CsGaS2-mC16 [C2/c] by the study of doping limits (r2SCAN, against HSE06's band edges) => lowest Fermi level attainable by p-type doping, referenced to the VBM 0.12 eV
NbSe4 [P4/mcc] by r²SCAN => ΔH<sub>f</sub> -0.60 eV per atom
In3GaSb4 [I-42m], Ge on Sb's site by a hydrogen-like model (on r2SCAN+rVV10's band mass) (remark: a hydrogen-like estimate) => acceptor charge transition level (CTL) of the defect above E<sub>V</sub> in DD-RSH-CAM 0.02 eV, DD-RSH-CAM depth of the defect's deepest level from the nearer band edge 0.02 eV
sulvanite Cu3NbSe4 [P-43m] by HSE06 with spin-orbit coupling where it matters, at 300 K => m*<sub>DOS</sub>,h (HSE06) 1.17 m_e
Ti3MoIr [I4mm] by r²SCAN => ΔH<sub>f</sub> -0.48 eV per atom
permingeatite (Cu<sub>3</sub>SbSe<sub>4</sub>), (102) surface plane by r²SCAN => work function φ 5.26 eV
La3CrSi6O18 [P312] by r²SCAN (remark: the magnetic order is undecided) => largest atomic magnetic moment 2.52 μB, volume magnetization μ<sub>0M</sub> 0.09 T, FM stabilisation energy against the most favourable competing order 0.0 meV per magnetic atom
GeAs4Se7 [P-3m1] by r2SCAN+rVV10 => modulus of rigidity (G) 28 GPa, modulus of elasticity in tension 68 GPa
Fe<sub>11</sub>Ti<sub>5</sub>O<sub>24</sub> [P1] by HSE06 => ΔH<sub>f</sub> -2.25 eV per atom
CuGa<sub>2</sub>AsTe<sub>2</sub> [Cc] by HSE06 => ΔH<sub>f</sub> -0.40 eV per atom
KYTe2 [R-3m], (0001) surface by r²SCAN => γ<sub>surf</sub> 0.42 J/m²
Ca8Mn8HfSi7O32 [Cm] by HSE06 => largest atomic magnetic moment 4.27 μB, volume magnetization μ<sub>0M</sub> 0.00 T, FM stabilisation energy against the most favourable competing order -9 meV per magnetic atom
Ba<sub>2</sub>Al<sub>7</sub>Si [P4mm], (112) surface plane by r²SCAN => γ<sub>surf</sub> 0.76 J/m²
Y<sub>3</sub>W(PO<sub>4</sub>)<sub>4</sub> [P1] by r²SCAN => ΔH<sub>f</sub> -2.87 eV per atom
ThB6 [Pm-3m] by derived from r2SCAN, and from the RPA on the lowest face (on RPBE's orbitals, with r2SCAN's relaxation) => shear modulus–atomic spacing product normalised to the RPA surface energy γ<sub>RPA</sub> 18.7
Re2N [P63/mmc] by r²SCAN => modulus of rigidity (G) 209 GPa, modulus of elasticity in tension 538 GPa